{"compound": "Ag3Au4Sn2", "space_group": "P-1", "method": "r²SCAN", "Fermi-level density of states [per eV per atom]": 0.23}
{"compound": "Fe13Si3", "space_group": "Amm2", "method": "r²SCAN", "fractional change in magnetic moment per fractional change in volume": 0.77, "K [GPa]": 170}
{"compound": "La2ZrNi9", "space_group": "R-3m", "method": "r²SCAN", "magnitude of C_Q(Zr) [MHz]": 43.7, "max. NQR freq. (Zr) [MHz]": 13.1}
{"compound": "Tl2PbHfS4", "space_group": "C2/c", "method": "r2SCAN+rVV10", "Bader volume averaged over Tl sites [Å3]": 28.9, "Bader volume averaged over Pb sites [Å3]": 23.8, "Bader volume averaged over Hf sites [Å3]": 12.6, "Bader volume averaged over S sites [Å3]": 26.9}
{"compound": "K2ZnMnF6", "space_group": "Fm-3m", "method": "r2SCAN+U", "net magnetization [μ_B/atom]": 0.0}
{"compound": "Cd2P2Se6", "space_group": "R-3", "method": "r2SCAN+rVV10 shifted to the HSE06 gap", "ordinary-ray index of refraction at a wavelength of 589 nm": 3.08, "refractive index along the c axis at 589 nm": 2.66}
{"compound": "MgSnTe2", "space_group": "P3m1", "method": "r2SCAN with spin–orbit coupling", "magnitude of the valence-band spin splitting [meV]": 200, "CB spin splitting [meV]": 74, "spin-splitting strength α in the conduction band [eV Å]": 1.1}
{"compound": "C3H5KO4", "space_group": "P2_1/c", "method": "HSE", "theoretical VBM–CBM gap [eV]": 6.9}